MoWTa$_2$Se$_8$ [P3m1, no. 156]
functional: PBE+D3(BJ)
formation energy: -0.7 eV/atom